Computed values

[r2SCAN+rVV10//rev-vdW-DF2] Al(CH₃)₃ adsorbed on a (10-15) ruthenium surface already carrying 1.8 acetylacetonate groups per square nanometer, 1.69 nm² cell, acac: acetylacetonate (remark: the same calculation in rev-vdW-DF2 missed its lab check on clean surfaces; an adsorbed state may be short-lived; it may split as it lands; the clean surface's cell may differ in width): change in adsorption energy from the clean surface (positive if weaker) = -0.02 eV